PBEsol on r²SCAN geometries run on W2C in No. 162, Pd solute, chemical-potential range limited by precipitation of the pure elements or by vacancies forming spontaneously, without other compounds as competing phases (remark: not checked against measurements) finished: activation energy for interstitial diffusion at equilibrium under W-rich conditions, referenced to the most stable site = 4.70 eV, activation energy for interstitial diffusion at equilibrium under C-rich conditions, referenced to the most stable site = 4.80 eV